At the WC level, ordered Hg0.5Cd0.5Se0.5Te0.5 (No. 156) (remark: doubtful: it includes the strain energy of another functional's geometry) shows a formation energy per atom of -0.29 eV atom⁻¹.
According to rVV10, NbVS2Se2 (No. 164) has a formation energy per atom of -0.89 eV atom⁻¹.